Calculated properties

bare amorphous HfO2, reaction Mo(PhEt)2 → Mo(PhEt)* + PhEt (Mo(PhEt)2 = bis(ethylbenzene)molybdenum), 1.19 nm² cell, gas at 10 Pa | transition-state theory on optB88-vdW//r²SCAN+rVV10 (remark: r2SCAN+rVV10 missed its lab check on sticking probabilities; a higher saddle may lie on the way; a lower path may exist; an unconfirmed saddle; an upper limit; crowded by its periodic images; one patch of a glass that a learned potential made) | log10 of the net turnover frequency in s⁻¹ at 150 °C, neglecting competing reactions -7.3 | log10 of the net turnover frequency in s⁻¹ at 250 °C, neglecting competing reactions -3.9 | log10 of the net turnover frequency in s⁻¹ at 350 °C, neglecting competing reactions -3.4 | log10 of the net turnover frequency in s⁻¹ at 450 °C, neglecting competing reactions -3.2
bare Ru(0001), reaction [C4H9S]* + HfCp2Me2 → Me* + [C4H9S]Hf(C5H5)2Me (HfCp2Me2 = bis(cyclopentadienyl)dimethylhafnium) at a full inhibitor layer of butanethiol (bound by BuSH → C4H9S* + ½ H2; 5.7 per nm²), 1.57 nm² cell, gas at 10 Pa | transition-state theory on r²SCAN+rVV10 (remark: not checked against measurements; an inhibitor lifts off the surface, over an unknown barrier; from a constrained structure, not a true saddle; the final products' energy is unknown; with estimated vibrations) | log10 of the net turnover frequency in s⁻¹ at 150 °C, neglecting competing reactions -74.2 | log10 of the net turnover frequency in s⁻¹ at 250 °C, neglecting competing reactions -60.6 | log10 of the net turnover frequency in s⁻¹ at 350 °C, neglecting competing reactions -51.4
α-cristobalite SiO2(101) surface with 4.9 NH2 groups per nm², reaction N-H* + Hf(MeCp)2Me(OMe) → N-Hf(MeCp)2(OMe)* + CH4 (Hf(MeCp)2Me(OMe) = methoxo(methyl)bis(methylcyclopentadienyl)hafnium), surface cell area 1.63 nm², p = 10 Pa | transition-state theory on optB88-vdW//r²SCAN+rVV10 (remark: r2SCAN+rVV10 missed its lab check on sticking probabilities; the slab has a lower form; the surface is metastable, as it has a lower form; with estimated vibrations) | log10 of the net turnover frequency in s⁻¹ at 150 °C, neglecting competing reactions -7.2 | log10 of the net turnover frequency in s⁻¹ at 250 °C, neglecting competing reactions -6.7 | log10 of the net turnover frequency in s⁻¹ at 350 °C, neglecting competing reactions -6.3 | log10 of the net turnover frequency in s⁻¹ at 450 °C, neglecting competing reactions -6.0
clean copper (111) surface, reaction Hf(OiPr)4 → C12H27HfO4* + H* (by C-H scission; Hf(OiPr)4 = tetraisopropoxohafnium) at a full inhibitor layer of butanethiol (bound by BuSH → C4H9S* + ½ H2; 6.1 per nm²), less one molecule per cell,, surface cell area 1.48 nm², p = 10 Pa | transition-state theory on optB88-vdW//r²SCAN+rVV10 (remark: not checked against measurements; a surface atom is drawn up, over an unknown barrier; an unconfirmed saddle; assumes that the H is carried off; with estimated vibrations) | log10 of the net turnover frequency in s⁻¹ at 150 °C, neglecting competing reactions -9.1 | log10 of the net turnover frequency in s⁻¹ at 250 °C, neglecting competing reactions -8.1 | log10 of the net turnover frequency in s⁻¹ at 350 °C, neglecting competing reactions -7.3
amorphous Si3N4 with 4.3×10¹⁴ cm⁻² NH2 and 4.3×10¹⁴ cm⁻² NH, reaction N-H* + Hf(NMe2)4 → N-Hf(NMe2)3* + HNMe2 (Hf(NMe2)4 = tetrakis(dimethylamido)hafnium) at a full inhibitor layer of phenol (bound by phenol → C6H5O* + H*; 1.7 per nm²), less one molecule per cell,, surface cell area 1.16 nm², p = 10 Pa | transition-state theory on HSE06-D3(BJ)//r²SCAN+rVV10 (remark: not checked against measurements; its edge-sharing tetrahedra may be unusually reactive; one patch of a glass that a learned potential made; the slab has a lower form; with estimated vibrations) | log10 of the net turnover frequency in s⁻¹ at 150 °C, neglecting competing reactions 3.8 | log10 of the net turnover frequency in s⁻¹ at 250 °C, neglecting competing reactions 2.1 | log10 of the net turnover frequency in s⁻¹ at 350 °C, neglecting competing reactions 0.8
bare W(110), reaction MoF6 → MoF5* + F* at a full inhibitor layer of aniline (bound by aniline → C6H6N* + ½ H2; 2.7 per nm²), 1.48 nm² cell, gas at 10 Pa | transition-state theory on r²SCAN+rVV10 (remark: not checked against measurements; from a constrained structure, not a true saddle; the product can fall back, so it assumes a further step that takes 1 s; with estimated vibrations) | log10 of the net turnover frequency in s⁻¹ at 250 °C, neglecting competing reactions 0.4 | log10 of the net turnover frequency in s⁻¹ at 400 °C, neglecting competing reactions 0.3 | log10 of the net turnover frequency in s⁻¹ at 550 °C, neglecting competing reactions 0.2
clean TiN(100), reaction Y(MeCp)3 → Y(MeCp)2* + MeCp* (Y(MeCp)3 = tris(methylcyclopentadienyl)yttrium) at a full inhibitor layer of butanethiol (bound by BuSH → C4H9S* + ½ H2; 5.6 per nm²), less one molecule per cell,, surface cell area 1.78 nm², p = 10 Pa | transition-state theory on rev-vdW-DF2//r²SCAN+rVV10 (remark: not checked against measurements; a surface atom is drawn up, over an unknown barrier; from a constrained structure, not a true saddle; its electronic state is in doubt; the final products' energy is unknown; the reference layer relaxed to a lower form; with estimated vibrations) | log10 of the net turnover frequency in s⁻¹ at 150 °C, neglecting competing reactions -91.1 | log10 of the net turnover frequency in s⁻¹ at 250 °C, neglecting competing reactions -74.1 | log10 of the net turnover frequency in s⁻¹ at 350 °C, neglecting competing reactions -62.6
clean molybdenum (110) surface, reaction C3H10NSi* → CH3* + C2H7NSi* at a full inhibitor layer of hexamethyldisilazane (bound by SiMe3(NHSiMe3) → SiC3H10N* + SiC3H9*; 1.3 per nm²), cell footprint 1.54 nm² | transition-state theory on r²SCAN+rVV10 (remark: this method missed its lab check on layers' densities and losses; faster ways of decomposing weren't searched; the product can fall back, so it assumes a further step that takes 1 s; the products may lie far above their lowest places; with estimated vibrations) | log10 of the net turnover frequency in s⁻¹ at 150 °C, neglecting competing reactions 3.2 | log10 of the net turnover frequency in s⁻¹ at 250 °C, neglecting competing reactions 4.9 | log10 of the net turnover frequency in s⁻¹ at 350 °C, neglecting competing reactions 4.6 | log10 of the net turnover frequency in s⁻¹ at 450 °C, neglecting competing reactions 3.8